At the r2SCAN level, a (110)-oriented Hg2CdZnS4 surface in I-42m (S-terminated, with 2 Hg beneath, from the bulk band edges) shows an electron affinity of 5.39 eV. According to HSE06, a (10-1)-oriented MoO2(NO3)2 surface in P21/c (terminated by a half-occupied layer of O, with N, 2 O, O, Mo, O, a half-occupied layer of O and 2 O beneath, from the bulk band edges) has an electron affinity of 5.08 eV. According to r2SCAN, a (100)-oriented Zn2BeO3 surface in Imm2 (Zn2BeO3-terminated, with Zn2BeO3 beneath, from the bulk band edges) has an electron affinity of 3.80 eV. According to r²SCAN+U, a (001)-oriented Ba8V7O22 surface in C2/m (Ba-terminated, with O beneath, from the bulk band edges) (remark: The ionisation energy lies outside the usual range, so it may be wrong) has an electron affinity of 1.10 eV. According to r2SCAN, a (100)-oriented RhSbO4 surface in I41md (O-terminated, with RhSbO2 beneath, from the bulk band edges) has an electron affinity of 5.74 eV. At the HSE06 level, a (100)-oriented perovskite CrPuO3 surface (terminated by 2 O, with Pu beneath, from the bulk band edges) shows an electron affinity of 1.97 eV. According to r2SCAN, the (111) surface of Cu3V2O8 in P21/c (ending in O (out of 3 O) over Cu, O, 2 O (out of 3 O) and V, from the bulk band edges) has an electron affinity of 6.41 eV. According to HSE06, the (10-2) surface of C4H4N4O2Zn in P21/c (ending in H over O, from the bulk band edges) has an electron affinity of 1.59 eV. At the HSE06 level, a (211)-oriented CsSH surface in I4/m (H-terminated, with Cs2S2 beneath, from the bulk band edges) shows an electron affinity of 0.54 eV. According to HSE06, the (110) surface of monoclinic CuF2 in P21/c (ending in half a plane of F over half a plane of Cu, half a plane of F and Cu, from the bulk band edges) has an electron affinity of 4.28 eV. According to r2SCAN, a (010)-oriented Pr(SO4)Cl surface in P21/c (terminated by O (out of SO2), with Cl, SO (out of SO2), O, O, Pr, Pr, O, O and SO2 beneath, from the bulk band edges) (remark: 4f levels left out) has an electron affinity of 3.54 eV. At the r2SCAN level, a (0001)-oriented BaTa2V2O11 surface in R-3m (terminated by a half-occupied layer of Ba, with O beneath, from the bulk band edges) shows an electron affinity of 2.57 eV.